Task: estimate the r2SCAN result for the (121) facet of Sr2NiNbO6 (I4/m).
Answer: valence band maximum below the vacuum level 5.23 eV

Task: estimate the r2SCAN result for the (0001) facet of Y3RuO6 (R-3).
Answer: valence band maximum below the vacuum level 4.05 eV

Q: What does r2SCAN give for the (10-14) facet of sodium indate (R-3m)?
A: The valence band maximum below the vacuum level is 5.27 eV.

Q: What does r2SCAN give for the (11-20) facet of CdAlSbTe (R3m)?
A: The valence band maximum below the vacuum level is 5.29 eV.

Q: What does r2SCAN give for the (121) facet of LuAP (Pnma)?
A: The valence band maximum below the vacuum level is 6.62 eV.

Q: What does r2SCAN give for the (102) facet of Ba3Sn2 (P43212)?
A: The valence band maximum below the vacuum level is 2.11 eV.

Task: estimate the r2SCAN+rVV10 result for the (01-18) facet of BaSn3S4 (R-3m).
Answer: valence band maximum below the vacuum level 3.88 eV

Q: What does r2SCAN+rVV10 give for the (130) facet of BaYCuTe3 (Cmcm)?
A: The valence band maximum below the vacuum level is 4.25 eV.

Q: What does r2SCAN give for the (010) surface of SrS3 (Aea2)?
A: The valence band maximum below the vacuum level is 5.05 eV.

Task: estimate the r2SCAN result for the (010) surface of K6Si2OS6 (P21/c).
Answer: valence band maximum below the vacuum level 3.71 eV

Q: What does r2SCAN+U give for the (0001) surface of Ni5O8 (R-3m)?
A: The valence band maximum below the vacuum level is 5.08 eV.

Q: What does r2SCAN+rVV10 give for the (201) surface of Sr3SnS4 (Cmmm)?
A: The valence band maximum below the vacuum level is 4.09 eV.